First-principles data

TaGe2 [I4/mmm, #139], +3% uniaxial strain along [100], other dimensions held
functional: rev-vdW-DF2
remark: without LO-TO splitting
highest optical phonon frequency at Γ: 213 1/cm

TiPt2NiSi4 [Pm, #6]
functional: PET-OMat-S (machine-learned potential)
remark: without LO-TO splitting
highest optical phonon frequency at Γ: 392 1/cm

BiPN2F2, two-dimensional structure
functional: HSE06+D3(BJ)
theoretical band gap: 3.71 eV

TaSbO5 [I4mm, #107], at 5 GPa
functional: GGA-PBE
remark: doubtful
hole effective mass (harmonic mean over directions): 1.530 mₑ

Ca3AsCl3 [Pm-3m, #221]
functional: r²SCAN
electron band mass: 0.46 mₑ

MnCoNi2 [Pmmm, #47], -4.5% uniaxial strain along [001]
functional: GGA-PBE
maximum distance from Co to its first-shell neighbors: 2.506 Å
average strain perpendicular to the loading direction: 1.052 %

Li2PbSb2O7 [I4/mmm, #139]
functional: GGA-PBE
remark: doubtful: the gap is so narrow that the bands may be inverted
hole effective mass (harmonic mean over directions): 1.408 mₑ

Al4TeSe2S [P3m1, #156]
functional: PBE+D3(BJ)
electron band mass: 0.65 mₑ